Calculated properties

r2SCAN+rVV10 gives a surface Al atom (bonded to 8 Al, and to O of the adsorbate; 0.2 Å above the adsorbate-free surface's top heavy atom) beside intact adsorbed HCOOH on bare Al(111) (coverage 0.91 per nm²) a minimum bond distance r_min(Al–Al) of 2.73 Å, a longest Al–Al bond length of 2.96 Å and a surface–adsorbate Al–O bond length of 1.92 Å.